Calculated properties

a collision-limit estimate on ωB97M(2)//PBE0-D3(BJ) gives the gas-phase reaction AuCl(NMe3) → AuCl + NMe3 (remark: not checked against measurements) a log10 of an upper bound on the high-pressure rate constant in s⁻¹ at 200 °C of -5.4, a log10 of an upper bound on the high-pressure rate constant in s⁻¹ at 300 °C of -1.3 and a log10 of an upper bound on the high-pressure rate constant in s⁻¹ at 400 °C of 1.6. r2SCAN+rVV10 predicts that InCl3 adsorbed on Cl-terminated Si(100)-(2×1) with one Cl per dimer atom (molecular adsorbate, areal density 0.85 nm⁻²) (remark: not checked against measurements; counts from the monomer, though the vapour can be largely dimers) has an Ead (negative values indicate attraction to the surface) of -0.52 eV. HSE06 at r2SCAN's lattice predicts that Li on Ga's site next to interstitial H in wurtzite GaN (space group P63mc) (charge -1, C3v symmetry) has a H–N bond length at the defect of 1.010 angstrom and a Li–H bond length at the defect of 1.822 angstrom. r2SCAN ΔSCF on r2SCAN+rVV10 geometries gives a surface O atom (bonded to Si, and to Mg of the adsorbate; 0.3 Å below the adsorbate-free surface's top heavy atom) beside the adsorbed product of the step Mg-O-H* + Hf(NMe2)4 → Mg-O-Hf(NMe2)3* + HNMe2 (earlier: MgCp2 binds at O-H and loses Cp as CpH, then H2O replaces the grafted group's Cp with OH, releasing CpH) on (101) face of alpha-cristobalite SiO2 carrying 4.9 hydroxyls per square nanometre as single silanols (coverage = 0.61/nm2) (remark: its lab check passed, but had no case like this; the product may have lower forms) an O 1s binding energy (referenced to the vacuum level of the adsorbate-free surface, calibrated to one measured line) of 535.77 eV, an O 1s CLS relative to the substrate component of -2.20 eV, an initial-state O 1s chemical shift referenced to the substrate signal of -1.95 eV and a final-state contribution to the O 1s core-level shift relative to the substrate peak of -0.25 eV. HSE06 predicts that Pb replacing Si in 4H-silicon carbide (space group P63mc, #186) (lattice site of multiplicity 2 and Wyckoff letter b, bonded to 4 C, bond lengths averaging 1.89 Å) has an only stable charge state of 0.00 e. ωB97M-V//ωB97X-D3(BJ) gives the gas-phase dissociation GaMe(NH3)⁺ → Ga(NH3)⁺ + CH3 (remark: not checked against measurements) an energy change on dissociation at 0 K of 0.89 eV. r2SCAN ΔSCF on r2SCAN+rVV10 geometries predicts that a P atom (in HP; bonded to H, and to 4 W of the surface) of reacted PH3 (split into HP (on W) and 2 × H (on W)) on bare W(110) surface (coverage = 0.88/nm2) (remark: its lab check passed, but had no case like this; other products may be lower) has an EB(P 2p3/2) (EF = 0, calibrated to one experimental line) of 129.20 eV. r2SCAN+rVV10 gives a C atom (in C2H5O3Zn; bonded to 3 H and C) of the adsorbed product of the step O-ZnEt* + O3 → O-Zn(OOOEt)* (earlier: ZnEt2 binds at O-H and loses Et as C2H6) on (0001) face of wurtzite-structure ZnO after hydroxylation, carrying 5.6 OH bridges per nm² (coverage = 0.92/nm2) (remark: the slab has an unscreened polarization field; the product may have lower forms) a minimum bond distance r_min(C–H) of 1.09 angstrom, a largest bond length d(C–H) of 1.10 angstrom, a length of the C–C bond of 1.51 angstrom and a height above the topmost non-hydrogen atom of the adsorbate-free surface of 1.8 angstrom. RPBE gives silicon at the coincidence-lattice interface of iridium (111) with the nitrogen-terminated (111) face of TiN (one solute atom per 1.02 nm², with TiN strained 0.8% and 0.8% to fit a 16:13 surface-cell match at 13.9° rotation) (remark: not checked against measurements; an idealized interface, with no sites tried inside the TiN) a ΔE_seg for the most stable segregation site, bulk Ir substitutional reference (negative = attractive) of -1.37 eV. PBEsol (partly with r2SCAN force constants) + T-matrix and Boltzmann transport predicts that Mo in an interstitial position in zincblende gallium arsenide (space group F-43m, #216) (1 × 10²⁰ neutral defects per cubic centimeter) (remark: the same calculation in r2SCAN missed its lab check; from a small supercell, whose images affect the defect strongly; the force constants are rough) has a reduction in lattice thermal conductivity at 300 K of 50 % and an increase in inverse thermal conductivity at 300 K of 27 m K/kW. r2SCAN+rVV10 predicts that polar orthorhombic (Pca21) Hf0.5Zr0.5O2 with Gd on 6.25% of the cation sites and Ta on 6.25% of the cation sites (zero pressure, single Hf14Zr14Gd2Ta2O64 SQS realization, lowest switching path found with all atoms free to move independently, 32 f.u.) (remark: not checked against measurements; its saddle is one of uniform reversal) has a switching barrier Eb of 43.9 meV per formula unit. rev-vdW-DF2 predicts that the dissociation of adsorbed Al(CH3)BrCl into adsorbed Al(CH3)Cl and Br on the Al/Sc-terminated Al3Sc(111) surface (remark: this method puts whole depositions too far uphill) has an energy of reaction with all species adsorbed separately of -0.19 eV. HSE06 gives C replacing O in monoclinic hafnium oxide (space group P21/c, #14) (charge -1, spin 1/2, on the O site with 4 Hf at a mean 2.20 Å, about C1 symmetry, nucleus: Hf with 6 O at 2.08 to 2.24 Å and 1 C at 2.20 Å, 2.2 Å from the atom with the most spin) (remark: this charge is never the stable one) a spin-up minus spin-down electron count in the atom's Voronoi cell of -0.001 electrons, a s-projected spin magnetization within the atom's PAW sphere of -0.001 electrons, a site-projected net spin of p character (PAW sphere) of -0.001 electrons and a d-orbital spin population in the atom's PAW sphere of -0.003 electrons. RPBE gives S substituting for Ti at the coincidence interface of C54 TiSi2(001) with Ta-terminated WC-type TaN(0001) (one solute atom per 1.38 nm², matched at 7:19 surface cells, rotated by 4.2°, TaN strained by -1.2% and -1.8%, with a the shortest axis and c the longest) (remark: the same calculation in r2SCAN missed its lab check; an idealized interface, with no sites tried inside the TaN; the conductor would break within itself first) an effect of solute on work of separation, per solute atom, Rice-Wang (positive = cohesion-enhancing, negative = embrittling), TaN-side fracture surface carrying the solute of -3.74 eV. r2SCAN gives C replacing O paired with C replacing O in bixbyite indium oxide (charge +4, C1 symmetry, local vibrational mode: the 4th highest of 6 found about its light atoms) (remark: further local modes may be missing) a mode kinetic energy fraction on the defect C closest to C of 0.52, a mode localization (kinetic energy fraction) on the defect's C atom closest to O of 0.31, a mode kinetic energy fraction on O at 1.34 Å from the defect C atom (higher value of 2 such neighbors) of 0.08, a fraction of the mode's kinetic energy on an O atom 1.34 Å from the defect's C (smaller fraction of 2 such atoms) of 0.07 and an angle of the motion from a ⟨100⟩ direction (for the defect's C nearest to C) of 24 degrees. PBEsol gives a single Ir adatom at an A-type step on Ir(111) with Ni in every other edge site (remark: the same calculation in r2SCAN+rVV10 missed its lab check on metal adatoms; the added element's arrangement is assumed; one such structure, met by chance) an adsorption energy of the atom from vacuum, after it has incorporated into or reconstructed the surface of -8.352 eV. r2SCAN with semicore states predicts that an In atom (bonded to 5 O at 2.09 to 2.27 Å) in In-Ga-Zn oxide (amorphous, 2:2:1 metal atomic ratio) (sample 6, generated by quenching, no defect introduced) (remark: such values missed their lab check, which had only other elements; a learned potential made the glass) has an indium-115 quadrupolar coupling C_Q of 196 MHz. r2SCAN gives a Zn atom (bonded to 4 O; 3.82 Å from the defect) at interstitial H (charge +1; as a hydroxyl; nearest metals Ga at 2.3 Å, In at 2.8 Å, In at 2.9 Å, In at 3.2 Å and In at 3.3 Å) in amorphous InGaZnO4 of low density (5.53 g/cm³) (remark: not checked against measurements; a learned potential made the glass; without the cell's charged background, about 0.2 eV higher per unit of positive charge; with the core hole its sign may differ) a Zn 1s binding energy shift without final-state effects, relative to the Zn average in the defect-free film of 0.78 eV and a change in the atom's initial-state Zn 1s binding energy on introducing the defect of 0.24 eV. PBE0-D3(BJ) predicts that gaseous Ca(Me-amd)2 (Me-amd: N,N'-dimethylacetamidinato) has a minimum Ca-N distance from the central atom to a ligand of 2.320 angstrom, a max. Ca-N bond length (central atom to ligand) of 2.323 angstrom, a partial charge on the central Ca from IAO population analysis of 1.75 e and a Bader partial charge on the Ca centre of 1.60 e. DD-RSH-CAM predicts that Zn in an interstitial position in cubic yttrium oxide (space group Ia-3, #206) (remark: a lower state may be missing; the guest may have taken a host atom's site; a further charge may be stable; this method missed its lab check) has a lowest value of q among the stable charge states of -2 e. binary-encounter-Bethe (BEB) theory on Hartree-Fock orbitals with an ωB97M-V threshold gives gaseous SnBr2 (name: tin dibromide) (remark: not checked against measurements) a total electron ionization cross section at 70 eV of 12.0 Å², a total electron ionization cross section at 100 eV of 11.0 Å², a total electron ionization cross section at 200 eV of 8.06 Å², a total electron ionization cross section at 500 eV of 4.43 Å² and a total electron ionization cross section at 1000 eV of 2.61 Å². ωB97M-V/SMD//B3LYP-D4 predicts that the first intermediate in the aqueous cleavage of the Si-Ge bond of Si(GeH3)(OH)2-GeH3 (a cluster model of SiGe) by NH3 (3 further explicit waters, etchant at 1 mol/L, associative path; at this point: adduct) has a Wiberg bond index of the Si–Ge bond to the leaving group of 0.89, a q_IAO(central Si) of 1.13 e, a partial charge on the leaving germanium from intrinsic atomic orbital analysis of 0.14 e and a Si-N WBO (newly formed bond) of 0.32. transition-state theory on r2SCAN+rVV10 predicts that an individual W atom on the (100) surface of Rh (remark: this method missed its lab check on barriers; the adatom is metastable, as it's lower once it enters or rearranges the surface; the program warned about an electronic state; the prefactor is assumed, and may be tenfold off) has a rate constant kex(25 °C) per path for exchange with a surface atom of 0.30 s⁻¹, a rate constant kex(100 °C) per path for exchange with a surface atom of 120 s⁻¹, a rate constant kex(250 °C) per path for exchange with a surface atom of 100000 s⁻¹ and a rate constant kex(400 °C) per path for exchange with a surface atom of 4.5e+06 s⁻¹. rev-vdW-DF2 gives CHNH(a) → CH(a) + NH(a) on the Si-terminated (111) surface of TiSi2 with the C54 structure (remark: this method missed its lab check; the surface itself rearranges) an activation energy (Ea) relative to the adsorbed reactant state of 1.02 eV.